DFT results

When C<sub>16</sub>H<sub>4</sub>F<sub>6</sub>P<sub>2</sub>O<sub>2</sub> (P-1, #2) is calculated with DFT-PBEsol (remark: doubtful), the harmonic average of the effective mass of holes over crystal directions is 2.487 m₀.
We ran rev-vdW-DF2 on LiH2I (P21/m) (-0.75% biaxial strain in the (001) plane) and found that its maximum first-shell H–neighbour separation r<sub>max</sub> is 0.766 Å and its perpendicular strain ε<sub>⊥</sub> along the (001) normal is 0.964 %.
When P<sub>2</sub>Se<sub>5</sub> (C2/m, #12) is calculated with RPA@r2SCAN (remark: doubtful: it includes the strain energy of another functional's geometry), the E<sub>form</sub> is 0.04 eV atom⁻¹.
We ran DFT (LDA) on As<sub>4</sub>Te<sub>3</sub> (R-3m, #166) (+2.4% (0001) biaxial strain) (remark: doubtful: the average over energy may be far from the value at the Fermi level itself, and can even change the other way) and found that its electronic density of states near the Fermi level (within about 0.2 eV) is 0.085 states/eV per atom.
When PtTiV<sub>3</sub>Zr (R3m, #160) is calculated with PET-OMat-S (machine-learned potential), the Hill shear modulus is 55.89 GPa, the E<sub>Hill</sub> is 150.7 GPa, the single-crystal elastic constant C11 is 224.1 GPa, the single-crystal elastic constant C12 is 134.3 GPa, the single-crystal elastic constant C13 is 124.2 GPa and the single-crystal elastic constant C33 is 276.3 GPa.
We ran DFT (r2SCAN) on BiMoN<sub>3</sub> (Ama2, #40) (uniaxially strained by -2% along [100]) and found that its volume is 15.6 A^3/atom.
We ran rSCAN on As<sub>3</sub>Ga<sub>4</sub>N (Cm, #8) (P = 2.5 GPa) and found that its electronic density of states near the Fermi level (within about 0.2 eV) is 0.027 states/eV per atom.
When CrMo<sub>2</sub>N<sub>4</sub>Nb (P3m1, #156) (with the lattice vectors of HfMo<sub>2</sub>CrN<sub>4</sub>) is calculated with DFT-PBEsol, the theoretical band-gap energy is 0.00 eV.
When Au<sub>4</sub>Co<sub>3</sub>IrTe<sub>8</sub> (R-3m, #166) is calculated with DFT-PBEsol, the volume is 24.4 A^3/atom.
We ran hybrid DFT (HSE06) on Cd<sub>7</sub>STe<sub>6</sub> (R3m, #160) and found that its theoretical min. direct gap is 1.214 eV.
We ran DD-r2SCANH on Na<sub>2</sub>NbO<sub>6</sub>Ta (Imm2, #44) and found that its theoretical min. direct gap is 4.204 eV.
When Al<sub>2</sub>Ba<sub>2</sub>O<sub>5</sub> (P4/mmm, #123) (P = 10 GPa) is calculated with SCAN, the theoretical min. direct gap is 1.432 eV.